Ni2Pd [I4/mmm, No. 139], Li_i defect / r²SCAN / voltage on addition of one Li atom -1.98 V / relaxation volume Ω_rel of an interstitial lithium atom 14.1 Å^3 / total magnetic moment of the cell with one extra Li atom relative to the pristine cell 0.64 μ_B